Compound  Symmetry  Functional  m$_{h}$* (harmonic average over directions) [m0]
SnPbZr$_{2}$O$_{6}$  Pmm2  DFT-PBE  0.598